Computed values

crystal, system, method, remark, relative energy (bulk P42/mnm rutile plus free H2O at 0 K taken as zero) [meV per cation], energy of the bulk counterpart above bulk rutile (P42/mnm) [meV per cation]
a free-standing (100) film of 6 cation layers cut from α-PbO2-type (Pbcn) TiO2, "indexed on a 4.5 × 5.5 × 4.9 Å cell, with 1 H2O taken up on each face per 27 Å² cell", one-shot HSE06 on r²SCAN+rVV10 orbitals and geometries, not checked against measurements; these methods wrongly put other TiO2 phases below rutile, 135.1, -8.7
free-standing α-PbO2-type (Pbcn) GeO2(110) slab with 4 cation layers, "planes indexed using lattice constants 4.3, 5.3, 4.8 Å, after adsorption of 2 H2O on each face of the 33 Å² cell", LDA on r²SCAN+rVV10 geometries, not checked against measurements, -96.4, 91.3